Calculations on MnCo2Ni (I-4m2) with DFT-LDA yield a magnetocrystalline anisotropy per volume (positive for an easy axis) of -0.105 MJ/m³, an orbital moment of the most magnetic element of 0.026 μB, a Poisson's ratio (Hill average) of 0.266, a longitudinal speed of sound in a polycrystal of 6.925 km/s, a transverse speed of sound in a polycrystal of 3.909 km/s and an elastic Debye temperature of 602.4 K.

With r2SCAN meta-GGA, we obtain for Hf2Sn2C3O (R-3m) (under 15 GPa pressure) a lattice constant a of 3.262 Å, a lattice constant c of 32.02 Å, a density of 10.91 g/cm³, a mean distance to the nearest neighbour of 2.251 Å and a mean distance from the Sn site to its 6 nearest neighbours of 2.303 Å.

With PET-OMat-S (machine-learned potential), we obtain for Cr3Al4 (I4/mmm) (biaxial ε∥ = -0.8%, (001) plane) a volume of 13.5 Å³ per atom.

Calculations on MnFe3Co (I4mm) with r2SCAN meta-GGA yield a magnetic moment of 2.64 μB per atom.

Calculations on Au2SiSe3 (Cc) with r2SCAN meta-GGA yield a bulk modulus of 19 GPa.

With HSEsol+SOC, we obtain for CaCu2Sn2 (C2/m) a calculated band gap of 0.00 eV.

Calculations on NaCdPS4 (I-4) with TASK yield a hole mass (harmonic mean over directions) of 1.853 m_e.

With r2SCAN meta-GGA, we obtain for ZrPd2PtSi4 (Pm) (same cell size and shape as ZrPd2NiSi4) a mean distance to the nearest neighbour of 2.442 Å and a mean distance from the Pt site to its 6 nearest neighbours of 2.448 Å.

Calculations on Nb3CrAl2C2 (P3m1) with RPA@r2SCAN yield a formation energy of -0.47 eV per atom.

With DFT (PBEsol), we obtain for Cd6BeTe7 (R3m) a hole mass (harmonic mean over directions) of 0.188 m_e.

Calculations on LaSH (P-6m2) with r2SCAN meta-GGA (remark: without LO-TO splitting) yield a highest zone-center phonon of 1099 cm⁻¹.

Calculations on ordered SnSe0.75Te0.25 (Pm) with evGW0@r2SCAN yield a calculated smallest direct gap of 1.044 eV.

Calculations on ordered Cd0.2Zn0.8Se0.6Te0.4 (Cm) (biaxial ε∥ = +0.8%, (001) plane) with Stillinger-Weber (force field) yield an energy relative to the unstrained cell of 1.101 meV/atom and a mean in-plane stress, positive in tension of 0.851 GPa.

With DFT-LDA, we obtain for Cu6Sn (R-3m) a calculated band gap of 0.00 eV.

Calculations on Zr3Se2Te4 (P-3m1) (-2.25% biaxial strain in the (0001) plane) with HSE06+D3(BJ) (remark: doubtful) yield an energy relative to the unstrained cell of 8.695 meV/atom.

Calculations on Hg2PoTe (P4/mmm) (+1% axial strain in the [110] direction) with HSE12 yield a calculated band gap of 0.00 eV.

With HSE06 hybrid DFT, we obtain for KAlTe2 (P4_2/m) (biaxial ε∥ = +1.5%, (001) plane) a calculated band gap of 2.77 eV.

With rev-vdW-DF2, we obtain for Mo2VTe6 (C2/m) a calculated band gap of 0.00 eV.

With DFT (PBEsol), we obtain for ErAlSi2 (P-3m1) a formation energy of -0.50 eV per atom.

With optPBE-vdW, we obtain for Mn2IrCo2PdAl2 (Pmmm) a density of states within about 0.4 eV of the Fermi level of 0.424 states/eV per atom, a spin polarisation near the Fermi level of 37.40 % and a largest spin moment on one atom of 3.243 μB.

Calculations on ordered Ba0.25Sr0.5Ca0.25S (Cmmm) with r2SCAN meta-GGA yield a volume of 27.8 Å³ per atom.

With optPBE-vdW, we obtain for Lu2ScNbO7 (Cmcm) (remark: doubtful: it includes the strain energy of another functional's geometry) a formation energy of -3.44 eV per atom.

Calculations on CsKLiSb (P2_1/m) with AM05 yield a formation energy of -0.54 eV per atom.

Calculations on IrPtNi4Al6 (I4mm) with r2SCAN meta-GGA yield a formation energy of -0.78 eV per atom.

With DFT (PBEsol), we obtain for In8As7Sb (R3) (+1.5% uniaxial strain along [11-20]) an energy relative to the unstrained cell of 1.234 meV/atom and a uniaxial stress, positive in tension of 1.012 GPa.

When SnSe (Pnma) is measured, the band gap is 0.9 eV (approximate). With HSE06 hybrid DFT, we obtain for SnSe (P6_3mc) a calculated band gap of 0.83 eV.

With r2SCAN-L, we obtain for TlH2N (P2_1/m) (biaxial ε∥ = +0.5%, (001) plane) a hole mass (harmonic mean over directions) of 0.858 m_e.

With rev-vdW-DF2, we obtain for LiSbO2 (P2_1/m) (remark: without LO-TO splitting) a highest zone-center phonon of 672 cm⁻¹.

Calculations on a sheet of SnMoS4 (+0.8% biaxial strain in its plane) with DFT (PBEsol) yield an energy relative to the unstrained cell of 0.880 meV/atom and a mean in-plane stress, positive in tension of 0.609 N/m.

Calculations on MoAu5 (P2/m) (biaxial ε∥ = -1.6%, (001) plane) with DFT (PBEsol) yield a calculated band gap of 0.00 eV.

Calculations on MgMnMo2O8 (P2) (biaxial ε∥ = +0.5%, (010) plane) with PBEsol+DMFT yield a calculated band gap of 2.28 eV.

With PET-OMat-S (machine-learned potential), we obtain for LN-type ZnSnO3 (+1.2% axial strain in the [1-100] direction) a volume of 11.8 Å³ per atom.